| Formula | Space group | Case | Method | Remark | Result |
|---|---|---|---|---|---|
| Au₄In₂Sb | #11 | neutral indium vacancy defect (8-fold site), supercell of 28 atoms | DFT-r2SCAN | - | average outward relaxation of the first-neighbor shell around the defect -0.012 Å; max. displacement of host atoms 0.407 Å |
| ordered Ta₀.₅Nb₀.₅Sn₂ | #140 | lead dopant on a tin site, site fraction 1/16 | r²SCAN+SOC | - | energy of substitution 0.42 eV |
| Pt5NiCu6 | Immm | (001) surface, 5.7 Å film | DFT-PBEsol | doubtful | DOS near EF (about ±0.2 eV) 1.033 states/eV per atom |
| ordered Sn₀.₂₅Ge₀.₇₅ | #160 | - | WC | - | DOS near EF (about ±0.4 eV) 0.093 states/eV per atom |
| Ti4Co3Pd | R-3m | - | EAM (force field) | without LO-TO splitting | top zone-centre optical mode 261 1/cm |
| Ir₂Rh(001) slab | #141 | 17.2 Å slab | DFT-HSE06 | - | DOS near EF (about ±0.2 eV) 0.800 states/eV per atom |
| HfN₂Zn(11-20) slab | #156 | 9.7 Å slab | PET-OMat-S (machine-learned potential) | - | surface energy γ 1.46 J/m^2 |
| Ga3Al2P4Sb | R3m | (11-20) surface, 5.9 Å film | DFT-r2SCAN | - | electron affinity 4.89 eV |
| AuPt₂(110) slab | #139 | 5.9 Å slab | DFT-HSE06 | doubtful: it includes the strain energy of another functional's geometry | surface energy γ 1.66 J/m^2 |
| HfMoNiTi(110) slab | #216 | 8.8 Å slab | DFT-r2SCAN | - | E_vac − EF 4.35 eV |
| Ba2AgIn7 | C222 | Sn substituting for In (site 1 of 5), 1 in 21 | PET-OMat-S (machine-learned potential) | - | energy of substitution -0.05 eV |
| HgMgSTe₃Zn₂ | #6 | - | SOGGA | doubtful: the gap is so narrow that the bands may be inverted | hole conductivity effective mass (directional harmonic mean) 0.161 m₀ |